Compound  Space group  Case  Method  Remark  Result
LiZnAlP2  I212121  -  r2SCANh  -  calculated minimum direct energy gap 2.13 eV; volumetric mass density 3.06 g/cm3; energy relative to competing phases 46 meV/atom
Rb3Te  Pnma  -  DFT (r2SCAN)  -  shear modulus 3 GPa; Young's modulus of elasticity 8 GPa
NaY3Se4  R-3m  -  r2SCAN, with independent particles  -  imaginary refractive index k of the film at 248 nm 1.29; film refractive index at 248 nm 2.65
fcc NbH2  -  -  DFT (r2SCAN)  -  net magnetic moment μ 0.00 μB per atom
FeCo2Ni3Pt3  Imm2  -  DFT (r2SCAN)  -  incompressibility 223 GPa
CuCdAlTe3  Cm  -  phonons at Γ and the response to a field (r2SCAN+rVV10)  -  total (electronic + ionic) dielectric constant passed to AMSET 10.6; effective energy of the polar optical phonons 23 meV
HgSbP  P3m1  -  r2SCAN+rVV10  -  incompressibility 38 GPa
NbTeSe  Imm2  -  DFT (PBEsol)  -  cell volume per atom 25.8 Å³ per atom
ZnBeTe2  Pca21  -  DFT (r2SCAN)  -  volumetric mass density 5.38 g/cm3; energy relative to competing phases 9 meV/atom; atomization energy per atom 2.96 eV per atom
BeSiS3  P42/mnm  -  r2SCAN+rVV10  -  volumetric mass density 2.38 g/cm3; energy relative to competing phases 23 meV/atom; atomization energy per atom 4.50 eV per atom
BeB2S4  Pc  -  hybrid DFT (HSE06)  -  calculated bandgap 3.75 eV
TiNb4MoAl2  P-4m2  -  DFT (r2SCAN)  -  volumetric mass density 7.01 g/cm3; energy relative to competing phases 76 meV/atom; atomization energy per atom 5.63 eV per atom; DOS at the Fermi level 1.44 per eV per atom
MoRe2N  P-6m2  -  DFT (r2SCAN)  -  cell volume per atom 12.5 Å³ per atom
Li2Ti3Pd2AuIn2Al  I-4m2  (001) slab  DFT (r2SCAN)  may be polar  surface formation energy 1.56 J/m^2
Na2Sn2S3  I213  -  DFT (r2SCAN)  -  incompressibility 18 GPa
SnAs2  Pbam  temperature: 900, bands: hse06, carriers: electrons, doping: 19  perturbation theory (r2SCAN)  -  ε∞ used in AMSET 14.4